Calculated properties

harmonic transition-state theory on RPBE//rev-vdW-DF2 run on Ru(PF3)5(ads) → Ru(PF3)4(ads) + PF3(ads) on H-covered Ru(0001), initial H coverage 7.5 atoms nm⁻², lateral cell area: 1.59 nm² (remark: the barrier may be too high, as the path starts above the reactants' lowest state; no saddle was found on the path; may be too fast, as any rise to the separated fragments isn't counted; the reactant is unbound in this method, so this means little) finished: log10 of the forward rate constant in s⁻¹ (200 °C) = -15.6, log10 of the forward rate constant in s⁻¹ (300 °C) = -10.8, log10 of the forward rate constant in s⁻¹ (400 °C) = -7.5
harmonic transition-state theory on optB88-vdW//rev-vdW-DF2 run on surface reaction (CH3)2NNH2(ads) → N(CH3)2(ads) + NH2(ads) on CH2CHCH2-covered Ir(111) (2.9 CH2CHCH2 per nm²), lateral cell area: 1.03 nm² (remark: the same calculation in rev-vdW-DF2 missed its lab check on clean surfaces' barriers; the layer rearranges into a higher form than its reference, and a lower one may exist; may be too fast, as any rise to the separated fragments isn't counted) finished: log10 of the forward rate constant in s⁻¹ (200 °C) = 10.9, log10 of the forward rate constant in s⁻¹ (300 °C) = 11.3, log10 of the forward rate constant in s⁻¹ (400 °C) = 11.5
harmonic transition-state theory on r2SCAN+rVV10//rev-vdW-DF2 run on reaction of adsorbed NiCl with adsorbed H to give adsorbed Ni and adsorbed HCl on the Al-terminated (10-11) surface of Ni2Al3 (remark: the same calculation in rev-vdW-DF2 missed its lab check on barriers; the path's real top is probably higher; only an estimate, as no saddle converged) finished: log10 of the forward rate constant in s⁻¹ (200 °C, per site at unit coverages) = -14.5, log10 of the forward rate constant in s⁻¹ (300 °C, per site at unit coverages) = -9.5, log10 of the forward rate constant in s⁻¹ (400 °C, per site at unit coverages) = -5.9, log10 of the backward rate constant in s⁻¹ (300 °C, per site at unit coverages) = 12.6
harmonic transition-state theory on r2SCAN+rVV10//rev-vdW-DF2 run on the reaction CoCp(CO)2* → CoCp(CO)* + CO* on Si-terminated CoSi2(111) precovered with 2.0 (Cp) per nm², 1.49 nm² cell (remark: the same calculation in rev-vdW-DF2 missed its lab check on clean surfaces' barriers; the layer rearranges into a higher form than its reference, and a lower one may exist; the search may have missed a lower arrangement of the layer; may be too fast, as any rise to the separated fragments isn't counted) finished: log10 of the forward rate constant in s⁻¹ (200 °C) = 5.1, log10 of the forward rate constant in s⁻¹ (300 °C) = 6.5, log10 of the forward rate constant in s⁻¹ (400 °C) = 7.5, log10 of the reaction probability per collision from the gas (300 °C, if the layer doesn't block it) = -0.9
harmonic transition-state theory on rev-vdW-DF2 run on dissociation of Co(CO)4* into Co(CO)3* and CO* on the Co/Si-terminated CoSi(100) surface precovered with 13.7 Si atoms per nm², lateral cell area: 1.17 nm² (remark: this method missed its lab check on clean surfaces' barriers; the surface itself rearranges; the saddle has no imaginary mode on a rigid slab; may be too fast, as any rise to the separated fragments isn't counted) finished: log10 of the forward rate constant in s⁻¹ (200 °C) = 10.0, log10 of the forward rate constant in s⁻¹ (300 °C) = 10.4, log10 of the forward rate constant in s⁻¹ (400 °C) = 10.8
harmonic transition-state theory on optB88-vdW//rev-vdW-DF2 run on Rh(acac)(CO)2* → Rh(CH3C(O)CHC(CH2)O)(CO)2* + H* on Rh(211) with an Al precoverage of 5.6 per nm², 1.78 nm² cell, acac: acetylacetonate (remark: the same calculation in rev-vdW-DF2 missed its lab check on clean surfaces' barriers; it may split as it lands; may be too fast, as any rise to the separated fragments isn't counted) finished: log10 of the forward rate constant in s⁻¹ (200 °C) = 1.1, log10 of the forward rate constant in s⁻¹ (300 °C) = 3.1, log10 of the forward rate constant in s⁻¹ (400 °C) = 4.5
harmonic transition-state theory on optB88-vdW//rev-vdW-DF2 run on the reaction CH3N(CH2)CH3* → CH3N(CH2)CH2* + H* on Al/Cu-terminated θ-CuAl2(101) (remark: the same calculation in rev-vdW-DF2 missed its lab check on barriers) finished: log10 of the forward rate constant in s⁻¹ (200 °C) = 3.1, log10 of the forward rate constant in s⁻¹ (300 °C) = 5.0, log10 of the forward rate constant in s⁻¹ (400 °C) = 6.4, log10 of the backward rate constant in s⁻¹ (300 °C, per site at unit coverages) = 8.3
harmonic transition-state theory on r2SCAN+rVV10//rev-vdW-DF2 run on the reaction SiCl3CH3* → SiCl2CH3* + Cl* on Ni/Si-terminated NiSi(010) (axes b < a < c) (remark: the same calculation in rev-vdW-DF2 missed its lab check on barriers) finished: log10 of the forward rate constant in s⁻¹ (200 °C) = 3.8, log10 of the forward rate constant in s⁻¹ (300 °C) = 5.3, log10 of the forward rate constant in s⁻¹ (400 °C) = 6.3, log10 of the backward rate constant in s⁻¹ (300 °C, per site at unit coverages) = -5.9, log10 of the reaction probability per collision from the gas (300 °C) = -6.8
harmonic transition-state theory on optB88-vdW//rev-vdW-DF2 run on chlorine loss from adsorbed SiBrCl3 (SiBrCl3* → SiBrCl2* + Cl*) on the Si/Ti-terminated C54-TiSi2(131) slab with bulk axes a < b < c (remark: the same calculation in rev-vdW-DF2 missed its lab check on barriers) finished: log10 of the forward rate constant in s⁻¹ (200 °C) = 12.7, log10 of the forward rate constant in s⁻¹ (300 °C) = 12.7, log10 of the forward rate constant in s⁻¹ (400 °C) = 12.7, log10 of the backward rate constant in s⁻¹ (300 °C, per site at unit coverages) = -10.1, log10 of the reaction probability per collision from the gas (300 °C) = 0.0
harmonic transition-state theory on optB88-vdW//rev-vdW-DF2 run on reaction Al(CH3)3* → Al(CH3)2* + CH3* on Al-terminated γ-TiAl(110) precovered with 3.7 CH3CH(CH3)O per nm², lateral cell area: 1.37 nm² (remark: the same calculation in rev-vdW-DF2 missed its lab check on clean surfaces' barriers; an adsorbed state may be short-lived; it may split as it lands; the layer rearranges into a higher form than its reference, and a lower one may exist; the search may have missed a lower arrangement of the layer; the barrier may be far too high, as the top wasn't joined to the reactant; no saddle, as the path falls straight to the products) finished: log10 of the forward rate constant in s⁻¹ (200 °C) = 3.8, log10 of the forward rate constant in s⁻¹ (300 °C) = 4.8, log10 of the forward rate constant in s⁻¹ (400 °C) = 5.5
harmonic transition-state theory on RPBE//rev-vdW-DF2 run on reaction Ni(EtCp)2* → Ni(EtCp)* + (EtCp)* on Al/Ni-terminated NiAl(110) precovered with 7.3 CH3 per nm², lateral cell area: 1.64 nm² (remark: the barrier may be too high, as the path starts above the reactants' lowest state; a lower path, on which other bonds change too, may exist; may be too fast, as any rise to the separated fragments isn't counted; the reactant is unbound in this method, so this means little) finished: log10 of the forward rate constant in s⁻¹ (200 °C) = -25.2, log10 of the forward rate constant in s⁻¹ (300 °C) = -18.6, log10 of the forward rate constant in s⁻¹ (400 °C) = -14.0
harmonic transition-state theory on RPBE//rev-vdW-DF2 run on the reaction NiCp2* + O* → Ni(Cp)* + cyclo[CH(O)CHCHCHCH]* on Ni(111) (remark: the program warned about an electronic state; the path may rise further; a lower path, on which other bonds change too, may exist; only an estimate, as no saddle converged) finished: log10 of the forward rate constant in s⁻¹ (200 °C, per site at unit coverages) = 9.1, log10 of the forward rate constant in s⁻¹ (300 °C, per site at unit coverages) = 9.7, log10 of the forward rate constant in s⁻¹ (400 °C, per site at unit coverages) = 10.1, log10 of the backward rate constant in s⁻¹ (300 °C, per site at unit coverages) = 7.2